DFT results

| Formula | Symmetry | System | Functional | Remark | Formation energy [eV per atom] |
|---|---|---|---|---|---|
| GaAl2N3 | Cm | Cm order with 44% unlike pairs | PBE | doubtful: it includes the strain energy of another functional's geometry | -1.01 |